First-principles data

Formula & Case & Theory & Remark & Result \\
\hline
B20 CoSi(001) / one sheet of graphene / B20 CoSi(001) junction & listed from the bottom up, matched at 4:15:4 surface cells, strained by up to 1.5%, each crystal's close-packed rows turned from the last one's by 7° then 7°, taking the sheet's zigzag rows & r2SCAN+rVV10 & an idealized interface; a lower structure may exist & interlayer spacing (between the graphene and the upper CoSi) 3.60 Å; shortest C-Si distance (between the graphene and the upper CoSi) 3.26 Å; shortest C-Co distance (between the graphene and the upper CoSi) 3.27 Å \\
amorphous Al2O3 with 7.2 OH per 100 Å² of surface & reaction O-[C6H15Si]* + MoO2Cl2 → O-MoOCl2(O[C6H15Si])* at a full inhibitor layer of butyl(dimethylamino)dimethylsilane (bound by SiMe2(nBu)(NMe2) + H* → SiC6H15* + C2H7N; 2.7 per nm²), less one molecule per cell,, 1.11 nm² supercell, gas pressure 10 Pa & transition-state theory on r2SCAN+rVV10 & not checked against measurements; an unconfirmed saddle; one patch of a glass that a learned potential made; the product can fall back, so it assumes a further step that takes 1 s; the reference layer relaxed to a lower form; the slab has a lower form; with estimated vibrations & log10 of the net rate per site in s⁻¹, ignoring competing reactions (250 °C) -3.4; log10 of the net rate per site in s⁻¹, ignoring competing reactions (400 °C) -4.5; log10 of the net rate per site in s⁻¹, ignoring competing reactions (550 °C) -6.2 \\
aqueous-phase reaction of HF with the cyclic silicon nitride cluster Si(NH2)2NH(SiH2NH)2 that breaks the Si–N bond of Si(NH2)2-NH & 3 additional explicit water molecules, 1 M etchant, associative mechanism & LC-ωPBE-D3(BJ)/SMD//B3LYP-D4 & this method missed its lab check & Gibbs energy of the reactant complex relative to the separated reactants (25 °C) -7.6 kJ/mol; Gibbs energy of the first transition state relative to the separated reactants (Si-F forms, 25 °C) 19.1 kJ/mol; Gibbs energy of the first intermediate relative to the separated reactants (adduct, 25 °C) -27.5 kJ/mol; Gibbs energy of the second intermediate relative to the separated reactants (adduct, 25 °C) 10.2 kJ/mol; Gibbs energy of the third transition state relative to the separated reactants (H transfer, 25 °C) 12.9 kJ/mol; Gibbs energy of the third intermediate relative to the separated reactants (adduct, 25 °C) -7.9 kJ/mol \\
the aqueous cleavage of the Si-O bond of Si(OH)3-OSiH3 (a cluster model of SiO2) by HCl & 3 further explicit waters, etchant at 1 mol/L, its parts already together, associative path & LC-ωPBE-D3(BJ)/SMD//B3LYP-D4 & this method missed its lab check & Gibbs energy barrier at 25 °C (largest rise from the reactants or any minimum reached first) 89.1 kJ/mol; log10 of the Eyring rate per bond in s⁻¹ (25 °C, 1 mol/L of preassociated etchant) -2.8 \\
the reaction TiI* + H* → Ti* + HI* on Al-terminated γ-TiAl(110) & - & optB88-vdW//rev-vdW-DF2 & the same calculation in rev-vdW-DF2 missed its lab check; no saddle was found on the path; the top lies below the separated reactants or products & energy of the proposed path's top above the separately adsorbed reactants 2.55 eV \\
sodium–rubidium neutral-atom pair in isolation & lowest-energy electronic solution found, head-on encounter, energy as ECM & scalar-relativistic LDA & not checked against measurements & distance of closest approach (at 1000 eV) 0.4714 Å; distance of closest approach (at 3000 eV) 0.3083 Å \\
clean Si0.5Ge0.5(100)-p(2×2) surface with buckled dimers & recoil ejection of Si from the surface, kick 25° from the outward normal at a random open azimuth to the Si atom, which has 3 Si-Ge bonds to the surface and lies 0.88 Å below the highest atom, 1.22 nm² cell at 0 K & r2SCAN meta-GGA & Bader's method divides the host's own bonds unreliably & Bader charge of the kicked Si (before the kick) 0.23 e; mean Bader charge of the Ge bonded to it (before the kick) -0.16 e \\
β-Ga2O3 & Pd_i defect & r2SCAN with HSE06 band edges & a lower state may be missing; less sure for a partly filled d or f shell; the host's gap may be too narrow & transition level above valence band (+2/+1) 2.08 eV; transition level below conduction band (+2/+1) 2.12 eV; transition level above valence band (+1/0) 2.71 eV; transition level below conduction band (+1/0) 1.49 eV \\